Computed values

We ran SevenNet-0 (machine-learned potential) on trigonal CrTi2WN4 (No. 164) (remark: not the ground state) and found that its lowest zone-centre optic mode frequency (negative when imaginary) is -80.17 cm-1.
When rhombohedral Fe3CrO6 (No. 146) is calculated with CHGNet 0.3.0 (machine-learned potential), the lowest zone-centre optic mode frequency (negative when imaginary) is 147.3 cm-1.
When Mg2PdAg (P4/mmm) (+3.6% biaxial strain in the (110) plane) is calculated with r2SCAN meta-GGA, the lowest zone-centre optic mode frequency (negative when imaginary) is 79.42 cm-1.
When tetragonal Al5ZnCu3Mn3 (No. 99) is calculated with PET-OMat-S (machine-learned potential), the lowest zone-centre optic mode frequency (negative when imaginary) is 64.04 cm-1.
When h-magnesium oxide (-0.8% biaxial strain in the (11-20) plane) is calculated with PET-OMat-S (machine-learned potential), the lowest zone-centre optic mode frequency (negative when imaginary) is 284.6 cm-1.
We ran GGA-PBE on trigonal InSc2N3 (No. 164) (at 4.5 GPa) and found that its lowest zone-centre optic mode frequency (negative when imaginary) is 120.3 cm-1, its mean clamped-ion dielectric constant is 9.435, its polarization-averaged long-wavelength refractive index is 3.072 and its refractive index difference ne − no is -0.057.
When corundum-type indium sulfide is calculated with MACE-MPA-0 (machine-learned potential), the lowest zone-centre optic mode frequency (negative when imaginary) is 57.47 cm-1.
When trigonal ordered Cd0.5Hg0.5S0.5Se0.5 (No. 156) (-0.8% uniaxial strain along [0001]) is calculated with PBEsol+D3, the lowest zone-centre optic mode frequency (negative when imaginary) is 29.01 cm-1.
When orthorhombic Cu3PAs (No. 25) is calculated with GGA-PBE, the lowest zone-centre optic mode frequency (negative when imaginary) is 63.56 cm-1.
We ran PBE+D3 on rhombohedral ordered In0.4Ga0.2Al0.4Sb (No. 160) and found that its lowest zone-centre optic mode frequency (negative when imaginary) is 27.58 cm-1.
When ZrO2 (P42/nmc) (+2.4% uniaxial strain along [001], other dimensions held) is calculated with MACE-MPA-0 (machine-learned potential), the lowest zone-centre optic mode frequency (negative when imaginary) is -56.51 cm-1.
When hexagonal NiCo2Fe (No. 187) is calculated with PET-OMat-S (machine-learned potential), the lowest zone-centre optic mode frequency (negative when imaginary) is 107.1 cm-1.
We ran PET-OMat-S (machine-learned potential) on orthorhombic MoHf3N4 (No. 65) and found that its lowest zone-centre optic mode frequency (negative when imaginary) is -84.10 cm-1.
We ran PET-OMat-S (machine-learned potential) on rhombohedral NiNbSi4 (No. 166) and found that its lowest zone-centre optic mode frequency (negative when imaginary) is 133.3 cm-1.
When a nanosheet of MoSSe (+3.6% uniaxial strain along a shortest lattice vector, other dimensions held) is calculated with GFN1-xTB (tight binding), the lowest zone-centre optic mode frequency (negative when imaginary) is 166.3 cm-1.
When TiPI (P3m1) is calculated with vdW-DF2, the lowest zone-centre optic mode frequency (negative when imaginary) is 82.89 cm-1.
We ran GGA-PBEsol on Ga2PAs (Pmn21) and found that its lowest zone-centre optic mode frequency (negative when imaginary) is 58.38 cm-1.
When orthorhombic Sn3Ag7Au2 (No. 38) is calculated with PET-OMAD-S (machine-learned potential), the lowest zone-centre optic mode frequency (negative when imaginary) is 24.41 cm-1.
We ran GGA-PBEsol on Ag2In2IClBr2 (P4mm) and found that its lowest zone-centre optic mode frequency (negative when imaginary) is 12.36 cm-1.
We ran optB88-vdW on tetragonal ordered CdSe0.5Te0.5 (No. 115) (+2% biaxial strain in the (001) plane) and found that its lowest zone-centre optic mode frequency (negative when imaginary) is 30.89 cm-1.
When cubic AlCoMoTi (No. 216) is calculated with EAM (force field), the lowest zone-centre optic mode frequency (negative when imaginary) is 152.1 cm-1.
We ran SevenNet-0 (machine-learned potential) on trigonal Hg2AsI (No. 156) and found that its lowest zone-centre optic mode frequency (negative when imaginary) is -75.47 cm-1.
When monoclinic ZrSi5N8 (No. 6) is calculated with GFN1-xTB (tight binding), the lowest zone-centre optic mode frequency (negative when imaginary) is 64.98 cm-1.
When chalcopyrite cadmium silicon arsenide (+3% biaxial strain in the (001) plane) is calculated with GGA-PBE, the lowest zone-centre optic mode frequency (negative when imaginary) is 46.38 cm-1.